First-principles data

compound, space group, method, remark, result
In4N3As, "P3m1, trigonal", r²SCAN, without LO-TO splitting, highest zone-center phonon frequency 540 cm⁻¹
Mg2InBi, "P4/mmm, tetragonal", optB88-vdW, -, calculated band gap 0.0 eV
WRu5Al4, "P4/mmm, tetragonal", PET-OMat-S (machine-learned potential), -, shear modulus (Hill average) 94.23 GPa; Young's modulus (Hill average) 245.4 GPa; elastic constant C11 288.6 GPa; elastic constant C12 142.4 GPa; elastic constant C13 176.5 GPa; elastic constant C33 302.0 GPa
BaSrRhGe, "R3m, rhombohedral", HISS, -, calculated band gap 0.0 eV